Simulation summary

| crystal | system | method | tensile stress at 0% strain [GPa] | tensile stress at 3% strain [GPa] | tensile stress at 6% strain [GPa] | tensile stress at 9% strain [GPa] | tensile stress at 9.75% strain [GPa] |
|---|---|---|---|---|---|---|---|
| interstitial H at the Σ5 (310)[001] symmetric tilt grain boundary in bcc Mo | one hydrogen atom for every 0.31 nm² of grain boundary, elongated normal to it at 0 K with transverse dimensions constrained, 52-site bicrystal of least width 5.2 Å, boundaries separated by 13 Å, strain based on the clean bicrystal's length, positive values tensile | DFT-r2SCAN | -1.0 | 10.2 | 19.3 | 26.0 | 27.2 |